First-principles data

[r2SCAN+rVV10] Mo5NiP2 in Ima2: mass density = 9.09 g/cm3, decomposition energy ΔEd (compound minus competing phases) = 102 meV/atom, crystal binding energy relative to isolated atoms = 5.56 eV per atom, D(EF) = 0.80 per eV per atom
[r2SCAN+rVV10] AuCCdF6 in P2_1, no spin: mass density = 5.92 g/cm3, crystal binding energy relative to isolated atoms = 3.88 eV per atom, D(EF) = 0.039 per eV per atom
[r2SCAN] B3W3Zr2 in P2/m: mass density = 11.99 g/cm3, decomposition energy ΔEd (compound minus competing phases) = 105 meV/atom, crystal binding energy relative to isolated atoms = 7.25 eV per atom, D(EF) = 0.31 per eV per atom
[r2SCAN] FeNaS5Sc2Tl in P3m1: mass density = 4.17 g/cm3, crystal binding energy relative to isolated atoms = 4.59 eV per atom
[PBEsol] In3NiRh4 in Im-3m: mass density = 11.13 g/cm3, decomposition energy ΔEd (compound minus competing phases) = 55 meV/atom, D(EF) = 0.87 per eV per atom
[r2SCAN+rVV10] AsF8Sc in P2_1/c: mass density = 3.02 g/cm3, decomposition energy ΔEd (compound minus competing phases) = -1 meV/atom, crystal binding energy relative to isolated atoms = 4.50 eV per atom
[r2SCAN] Br6CaGe2 in P-31m: mass density = 3.98 g/cm3, decomposition energy ΔEd (compound minus competing phases) = 58 meV/atom, crystal binding energy relative to isolated atoms = 3.09 eV per atom
[r2SCAN+U] VSi2O6 in C2/c: mass density = 3.30 g/cm3, decomposition energy ΔEd (compound minus competing phases) = 64 meV/atom
[r2SCAN+U] Cu3Lu5O12 in I2_13: mass density = 8.29 g/cm3, decomposition energy ΔEd (compound minus competing phases) = 196 meV/atom
[r2SCAN] CrMo2V in F-43m: mass density = 8.59 g/cm3, decomposition energy ΔEd (compound minus competing phases) = 103 meV/atom, crystal binding energy relative to isolated atoms = 4.85 eV per atom, D(EF) = 0.51 per eV per atom
[r2SCAN+rVV10] AlBCoCrSe6 in P-3: mass density = 5.09 g/cm3, decomposition energy ΔEd (compound minus competing phases) = 68 meV/atom, crystal binding energy relative to isolated atoms = 4.06 eV per atom, D(EF) = 0.24 per eV per atom
[r2SCAN+rVV10] CoGeMoSe6 in P6_3mc: mass density = 6.21 g/cm3, decomposition energy ΔEd (compound minus competing phases) = 157 meV/atom, crystal binding energy relative to isolated atoms = 3.79 eV per atom, D(EF) = 0.14 per eV per atom
[r2SCAN+rVV10] Zn3Fe2Al4Te12 in P1: mass density = 5.13 g/cm3, decomposition energy ΔEd (compound minus competing phases) = 41 meV/atom, crystal binding energy relative to isolated atoms = 3.26 eV per atom
[r2SCAN] TaMoCrC in P63mc: mass density = 10.07 g/cm3, decomposition energy ΔEd (compound minus competing phases) = 317 meV/atom, crystal binding energy relative to isolated atoms = 6.21 eV per atom, D(EF) = 0.43 per eV per atom
[r2SCAN+rVV10] As5MoTi2 in Cm: mass density = 6.72 g/cm3, decomposition energy ΔEd (compound minus competing phases) = 100 meV/atom, crystal binding energy relative to isolated atoms = 4.46 eV per atom, D(EF) = 0.11 per eV per atom
[r2SCAN+rVV10] SrAlO(AsO4) in C2/c: mass density = 4.69 g/cm3, crystal binding energy relative to isolated atoms = 5.48 eV per atom